Calculated properties

Crystal & Space group & Theory & Remark & Result \\
\hline
La3CuSiSe7 & P63, hexagonal & r2SCAN and r2SCAN+rVV10 & signs depend on the cell's orientation & ions' part of the Pockels coefficient (r33) -0.82 pm/V; ions' part of the Pockels coefficient (r13) -0.01 pm/V; ions' part of the Pockels coefficient (r51) 0.01 pm/V; ions' part of the Pockels coefficient (r41) 0.10 pm/V \\
ZnIn2GeO6 & R3, rhombohedral & DFT-r2SCAN & signs depend on the cell's orientation & ions' part of the Pockels coefficient (r13) -3.24 pm/V; ions' part of the Pockels coefficient (r33) -3.50 pm/V; ions' part of the Pockels coefficient (r51) -0.43 pm/V; ions' part of the Pockels coefficient (r11) -0.28 pm/V; ions' part of the Pockels coefficient (r22) -0.20 pm/V; ions' part of the Pockels coefficient (r41) 0.19 pm/V \\
AgCu2TaS4 & P-42m, tetragonal & DFT-r2SCAN & signs depend on the cell's orientation & ions' part of the Pockels coefficient (r63) -0.11 pm/V; ions' part of the Pockels coefficient (r41) -0.37 pm/V \\
MgZnTe2 & Pmn21 & r2SCAN and r2SCAN+rVV10 & signs depend on the cell's orientation & ions' part of the Pockels coefficient (r13) 0.20 pm/V; ions' part of the Pockels coefficient (r51) -0.05 pm/V; ions' part of the Pockels coefficient (r23) -0.02 pm/V; ions' part of the Pockels coefficient (r42) 0.02 pm/V; ions' part of the Pockels coefficient (r33) -0.02 pm/V \\